DFT results

## CdHg4Te5 (Imm2)
r2SCAN results
lattice parameter a: 4.656 angstrom
b: 23.24 angstrom
c: 6.557 angstrom
ρ_calc: 7.270 g/cm3
mean NN distance: 2.842 angstrom